First-principles data

r2SCAN+D3(BJ) run on monoclinic Ge₂S₂SeTe (Pm), +0.5% isotropic strain within the (100) plane finished: atomic volume = 23 Å^3/atom